Calculated properties

## Mg4Hf3VN8 (R-3m), (01-12) surface
DFT-r2SCAN results
surface energy σ: 1.18 J m-2

## manganese disulphide (MnS<sub>2</sub>) (I-42d, tetragonal), (103) slab
r²SCAN+rVV10 results
surface energy σ: 0.22 J m-2

## half-Heusler lithium zinc phosphide, (331) slab
DFT-r2SCAN results
surface energy σ: 0.68 J m-2

## thallium bismuth diselenide (TlBiSe<sub>2</sub>) (P6<sub>3</sub>/mmc, hexagonal), (10-10) slab
r²SCAN+rVV10 results
surface energy σ: 0.44 J m-2

## PdAs2O6 (P-31m), (10-12) surface
DFT-r2SCAN results
surface energy σ: 1.02 J m-2

## NaAlTe2 (C2/m), (100) surface
DFT-r2SCAN results
surface energy σ: 0.14 J m-2

## Mn2Rh4SnGe (P4/mmm), (111) surface
DFT-r2SCAN results
surface energy σ: 1.76 J m-2

## Zr3O (P6222), (11-20) surface
DFT-PBEsol results
surface energy σ: 1.80 J m-2

## divanadium phosphide (V<sub>2</sub>P) (Pnnm, orthorhombic), (100) slab
DFT-r2SCAN results
surface energy σ: 2.11 J m-2

## potassium hexafluoroniobate(V) (KNbF<sub>6</sub>) (Fm-3m, cubic), (210) slab
DFT-r2SCAN results
surface energy σ: 0.13 J m-2

## CoMn2Br6 (Pnnm), (100) surface
r²SCAN+rVV10 results
surface energy σ: 0.08 J m-2

## ordered Cs<sub>2</sub>SbI<sub>0.5</sub>Br<sub>0.5</sub>Cl<sub>5</sub> (Cmmm, orthorhombic), (102) slab
DFT-r2SCAN results
surface energy σ: 0.13 J m-2

## CrMn2Co3B3 (Pmma), (100) surface
DFT-r2SCAN results
surface energy σ: 2.83 J m-2

## Tc<sub>2</sub>Re<sub>2</sub>Al<sub>6</sub>La<sub>6</sub>Sr<sub>9</sub>O<sub>35</sub> (C2/m, monoclinic), (20-1) slab
DFT-r2SCAN results
surface energy σ: 1.66 J m-2

## nickel thorium nitride NiTh<sub>5</sub>N<sub>4</sub> (Cmcm, orthorhombic), (101) slab, no spin
DFT-r2SCAN results
surface energy σ: 1.29 J m-2

## K4MnCl6 (R-3c), (02-21) surface
r²SCAN+U+rVV10 results
surface energy σ: 0.33 J m-2

## TeSe<sub>2</sub> (C2, monoclinic), (110) slab
r²SCAN+rVV10 results
surface energy σ: 0.26 J m-2

## NO2 (R-3), (11-20) surface
r²SCAN+rVV10 results
surface energy σ: 0.03 J m-2

## samarium ruthenium boride SmRu<sub>2</sub>B<sub>2</sub> (Fddd, orthorhombic), (111) slab
DFT-r2SCAN results
surface energy σ: 1.85 J m-2

## barium copper nickel fluoride BaCu<sub>2</sub>Ni<sub>2</sub>F<sub>12</sub> (Pn-3, cubic), (100) slab
r²SCAN+U results
surface energy σ: 0.53 J m-2

## LiFe4N4 (I4/m), (130) surface
DFT-r2SCAN results
surface energy σ: 1.21 J m-2

## Fe4ErSi2(120) surface (Pnnm)
DFT-r2SCAN results
surface energy σ: 1.97 J m-2

## phoenicochroite (dilead chromate oxide), (110) slab, no spin
r²SCAN+rVV10 results
surface energy σ: 0.45 J m-2

## calcium cobalt palladium silicide Ca<sub>6</sub>CoPd<sub>8</sub>Si<sub>3</sub> (C2/m, monoclinic), (20-1) slab, no spin
DFT-PBEsol results
surface energy σ: 1.19 J m-2